Simulation summary

According to r2SCAN+rVV10, K2Ca2SbP (P4mm) has an electron effective mass m* of 0.80 m0. At the r2SCAN+rVV10 level, Cd(NH3)2S (C2/c) shows an electron effective mass m* of 0.33 m0. At the r2SCAN+rVV10 level, triclinic C12H16O6 (P-1) shows an electron effective mass m* of 11.00 m0. At the r2SCAN level, EuRuO4 (Pbcn) shows an electron effective mass m* of 8.10 m0. At the r2SCAN+U level, triclinic Bi2V3(PO4)6 (P1) shows an electron effective mass m* of 21.00 m0. According to r2SCAN+rVV10, orthorhombic Ca2HfSe4 (Pbam) has an electron effective mass m* of 0.56 m0. According to r2SCAN, cubic Ra2PuAmO6 (Fm-3m) has an electron effective mass m* of 6.10 m0. At the r2SCAN+rVV10 level, elpasolite Cs2LiYCl6 shows an electron effective mass m* of 1.60 m0. According to r2SCAN+rVV10, monoclinic K2Ce2HfS6 (C2/m) has an electron effective mass m* of 1.30 m0. According to r2SCAN+rVV10, Cs3Pb2Br3Cl4 (Immm) has an electron effective mass m* of 0.28 m0. According to r2SCAN+rVV10, Cs2Rb3TlBr6 (C2/m) has an electron effective mass m* of 0.75 m0. According to r2SCAN+rVV10, monoclinic InGeF3 (Cm) has an electron effective mass m* of 0.94 m0.